With DFT-PBE, we obtain for a 2D sheet of SnZrTe₄ a DOS within ~0.2 eV of EF of 0.345 states/eV per atom.

Calculations on TiMoN in I41md (+2.4% uniaxial strain along [100]) with SCAN yield a DOS within ~0.2 eV of EF of 0.739 states/eV per atom.

Calculations on SiGa in I-4m2 with DFT (LDA) yield a DOS within ~0.2 eV of EF of 0.431 states/eV per atom and a ⟨vF⟩ of 11.55 10⁵ m/s.

With DFT-PBEsol, we obtain for Fe₄CoPtNi₄ in Pm, #6 a DOS within ~0.2 eV of EF of 0.791 states/eV per atom, a spin polarization ratio near the Fermi energy of -52.38 % and a maximum local spin moment of 2.778 μ_B.

Calculations on Co₄InGe₃ in R3, #146 with DFT-PBEsol yield a DOS within ~0.2 eV of EF of 0.772 states/eV per atom, a spin polarization ratio near the Fermi energy of -49.42 % and a maximum local spin moment of 0.273 μ_B.

Calculations on MnVC2 in P-6m2 (-2% uniaxial strain along [0001]) with DFT-PBEsol yield a DOS within ~0.2 eV of EF of 0.414 states/eV per atom, a ⟨vF⟩ of 2.359 10⁵ m/s, an energy relative to the unstrained structure of 7.385 meV/atom and a uniaxial stress (tension positive) of -14.09 GPa.

With DFT-PBE, we obtain for hexagonal close-packed Zr a DOS within ~0.2 eV of EF of 1.027 states/eV per atom and a ⟨vF⟩ of 3.260 10⁵ m/s.

Calculations on Pt₂PdNiSi₄ in Pm, #6 with SCAN yield a DOS within ~0.2 eV of EF of 0.245 states/eV per atom.

With r²SCAN+rVV10, we obtain for ZnGeN₂ in P-6m2, #187 (in the unit cell of ZnSiN₂) a DOS within ~0.2 eV of EF of 0.256 states/eV per atom and a ⟨vF⟩ of 4.415 10⁵ m/s.

With vdW-DF-C09, we obtain for BaPbNb2O6 in P4/mmm a DOS within ~0.2 eV of EF of 0.292 states/eV per atom.

Calculations on a 2D sheet of FeBr₂ with DFT-PBE yield a DOS within ~0.2 eV of EF of 0.989 states/eV per atom, a spin polarization ratio near the Fermi energy of -100 % and a maximum local spin moment of 3.572 μ_B.

With DFT-PBE, we obtain for Mo6IrPt in Pm-3 (+1.12% shear strain between [110] and [001]) a DOS within ~0.2 eV of EF of 1.269 states/eV per atom, an energy relative to the unstrained structure of 0.320 meV/atom and a tangential stress of 0.591 GPa.

With DFT-PBE, we obtain for In3Al2NSb4 in R3m (on the lattice of In3Al2NAs4) (remark: doubtful) a DOS within ~0.2 eV of EF of 0.120 states/eV per atom.

Calculations on TiH₂ in I4/mmm, #139 (in the unit cell of ZrH₂) with DFT (r2SCAN) yield a DOS within ~0.2 eV of EF of 0.373 states/eV per atom and a ⟨vF⟩ of 2.521 10⁵ m/s.

Calculations on 3R-NbSe₂ in R3m, #160 (-4.5% (0001) biaxial strain, out-of-plane dimension fixed) with AM05 yield a DOS within ~0.2 eV of EF of 0.815 states/eV per atom and a ⟨vF⟩ of 2.612 10⁵ m/s.

Calculations on SnPtSe4 in P-3m1 (on the lattice of SnPtS4) with DFT (LDA) yield a DOS within ~0.2 eV of EF of 0.228 states/eV per atom.

With DFT (LDA), we obtain for Hg4SnSe4Te in R3m (remark: doubtful) a DOS within ~0.2 eV of EF of 0.334 states/eV per atom.

With LAK, we obtain for Si₇C in P-43m, #215 (uniaxially strained by +3% along [001]) a DOS within ~0.2 eV of EF of 0.015 states/eV per atom.

With DFT-PBE, we obtain for Bi₂AlFeO₆ in Cm, #8 (in the unit cell of Bi₂RuFeO₆) (remark: doubtful) a DOS within ~0.2 eV of EF of 0.161 states/eV per atom and a spin polarization ratio near the Fermi energy of -59.38 %.

Calculations on HfPt2Se6 in P-3m1 (+1% uniaxial strain along [1-100], other dimensions held) with DFT (LDA) yield a DOS within ~0.2 eV of EF of 0.145 states/eV per atom.

With DFT-PBEsol, we obtain for IrNiSi₂ in Pmn2₁, #31 ((001) in-plane biaxial strain of +1.5%) a DOS within ~0.2 eV of EF of 0.178 states/eV per atom, an energy relative to the unstrained structure of 6.216 meV/atom and an average in-plane stress (σxx + σyy)/2 (tensile > 0) of 5.015 GPa.

Calculations on Cd₂SeTe in R-3m, #166 (+1.5% shear, axes [1-100] and [0001]) with PW91 yield a DOS within ~0.2 eV of EF of 0.304 states/eV per atom and a ⟨vF⟩ of 4.300 10⁵ m/s.

Calculations on In₂Ga₂N₃As in P3m1, #156 (at a pressure of 3 GPa) with optB88-vdW (remark: doubtful: the k-mesh, or the interpolation on it, may be too coarse) yield a DOS within ~0.2 eV of EF of 0.201 states/eV per atom.

Calculations on Ir in Fd-3m, #227 with PBE+SOC yield a DOS within ~0.2 eV of EF of 1.756 states/eV per atom.

Calculations on Mn6RuPd in P-6m2 (+0.75% biaxial strain in the (0001) plane) with DFT-PBEsol yield a DOS within ~0.2 eV of EF of 1.100 states/eV per atom, an energy relative to the unstrained structure of 2.181 meV/atom and an average in-plane stress (σxx + σyy)/2 (tensile > 0) of 3.846 GPa.

With DFT (LDA), we obtain for NbSTe in P-6m2, #187 a DOS within ~0.2 eV of EF of 1.133 states/eV per atom.

With WC, we obtain for Co₃Ni in P-6m2, #187 a DOS within ~0.2 eV of EF of 0.963 states/eV per atom, a ⟨vF⟩ of 3.034 10⁵ m/s, a spin polarization ratio near the Fermi energy of -67.15 % and a maximum local spin moment of 1.661 μ_B.

Calculations on AuPb₄ in Fd-3m, #227 with MS2 yield a DOS within ~0.2 eV of EF of 0.521 states/eV per atom and an energy per atom referenced to the Ccce structure of 292.1 meV/atom.

Calculations on Fe₂CuPt₃Ni₂ in Pmmm, #47 with rVV10 (remark: not the ground state) yield a DOS within ~0.2 eV of EF of 0.891 states/eV per atom, a spin polarization ratio near the Fermi energy of -57.86 % and a maximum local spin moment of 2.963 μ_B.

Calculations on LaCoCuSi₂ in I-4m2, #119 with DFT-PBE yield a DOS within ~0.2 eV of EF of 0.694 states/eV per atom, a spin polarization ratio near the Fermi energy of -26.80 % and a maximum local spin moment of 0.595 μ_B.

With DFT-PBEsol, we obtain for CoPtNi₂Si₄ in Pm, #6 (uniaxially strained by -2% along [001]) a DOS within ~0.2 eV of EF of 0.274 states/eV per atom, an energy relative to the unstrained structure of 2.891 meV/atom and a uniaxial stress (tension positive) of -3.607 GPa.

With DFT-PBEsol, we obtain for VNbO₄ in Cmmm, #65 (uniaxially strained by -3% along [100]) a DOS within ~0.2 eV of EF of 0.682 states/eV per atom, a spin polarization ratio near the Fermi energy of 86.08 %, a maximum local spin moment of 1.553 μ_B, an energy relative to the unstrained structure of 14.19 meV/atom and a uniaxial stress (tension positive) of -11.89 GPa.